Simulation summary

clean, distorted cubic TaN(100) surface, surface Ta atom (bonded to 5 N, and to O of the adsorbate; level with the adsorbate-free surface's top heavy atom; one of 2 alike) beside reacted O2 (split into 2 × O (on Ta)), adsorption density 0.65 nm⁻² / RPBE ΔSCF on r²SCAN+rVV10 geometries (remark: its lab check passed, but had no case like this; the thin slab distorts; the surface is metastable, as it has a lower form; the slab is probably too thin, so it may be 0.4 eV off; its calibration, in a metal, may not carry over; other products may be lower) / Ta 4f7/2 core-electron binding energy (CEBE) from E_F on a scale anchored to one measured line: 24.31 eV